First-principles data

compound  case  functional  remark  (+1/0) charge transition level above the VBM of amorphous InGaZnO$_{4}$ [eV]
V_O + Se near the interface of a-SiO$_{2}$ on a-InGaZnO$_{4}$ (model 2)  0.5 Å deep in a-InGaZnO$_{4}$, measured from interface 1  HISS  one site in one model; a metastable level in HSE06; includes a wider rearrangement of the stack; the same calculation in HSE06 missed its lab check  1.62
V_O near the a-Al$_{2}$O$_{3}$/a-InGaZnO$_{4}$ interface  6.6 Å deep in a-InGaZnO$_{4}$, measured from interface 2  HISS  one site in one model; a metastable level in HSE06; the glass itself may hold the carrier; includes a wider rearrangement of the stack; the same calculation in HSE06 missed its lab check  2.84